a slab model of the orthorhombic Pbcn ZrO2 (011) surface (free-standing, 8 cation layers) (indexed on a 5.0 × 5.6 × 5.2 Å cell, bare) was studied in HSE06 on r2SCAN+rVV10 geometries (remark: not checked against measurements; the Pbcn crystal isn't quite a minimum; it may have no barrier to the lower form; only metastable; the k-mesh can miss a band edge), where its mean electron affinity χ of the two faces, referenced to the bulk conduction band minimum equals 0.80 eV.